Within HSE06 hybrid DFT, the (10-10) surface of Li3LaAs2 (space group P-3m1) (11.2 Å film) is found to have a mean distance to the nearest neighbour of 2.600 Å, a distance between the film's outermost nuclei of 10.04 Å and a shortest distance between two atoms of 2.388 Å.
Within HSE06 hybrid DFT, the (1 1 0) surface of Fe₅Co₃PtNi (space group P4mm) (3.8 Å film) (remark: doubtful) is found to have a work function of 4.54 eV.
A neutral missing Al atom (v(Al)) in CuGa₄Al (space group I4/mcm) (24-atom cell) was studied in BEEF-vdW, where its density of states within about 0.4 eV of the Fermi level equals 0.300 states/eV per atom.
The (1 0 0) surface of BaIrPtGa₂ (space group P4/nmm) (10.9 Å film) was studied in optB88-vdW, where its work function equals 3.21 eV.
Within DFT-LDA, Si-site Bi (Bi(Si)) in InSiTe₃ (space group P3̄1m) (25% Bi) (remark: doubtful: the moment doesn't fit the electron count, so bands are partly filled on this k-mesh) is found to have a net spin moment of the cell of 0.679 μB and a largest spin moment on one atom of 0.111 μB.
Within HISS, Ti2TaSn (space group P42/mmc) is found to have a density of states within about 0.4 eV of the Fermi level of 1.003 states/eV per atom.
Within DFT-LDA, the (100) surface of UIr2Ge2 (space group P4/nmm) (4.1 Å film) (remark: not the ground state) is found to have a computed band gap of 0.00 eV.
Within r2SCAN meta-GGA, Sc₅ZrIn₄ (space group P4/mmm) is found to have a lattice constant a of 3.346 Å, a lattice constant c of 20.23 Å, a density of 5.686 g/cm³, a mean distance to the nearest neighbour of 3.103 Å and a shortest distance between two atoms of 3.090 Å.
Within DFT-LDA, La₆In₂NO (space group Fm3̄m) is found to have a density of states within about 0.4 eV of the Fermi level of 0.596 states/eV per atom.
The (110) surface of Ba2Ti3Se8 (space group C2/m) (13.2 Å film) was studied in DFT (PBEsol), where its surface energy equals 0.25 J/m².
Within r2SCAN meta-GGA, the (1 1 0) surface of TiWB₂ (space group Amm2) (5.5 Å film) is found to have a density of states within about 0.2 eV of the Fermi level of 0.484 states/eV per atom.
Within HSE06 hybrid DFT, MgCd₃S₂Te₂ (space group Cm) is found to have a computed smallest direct gap of 1.718 eV.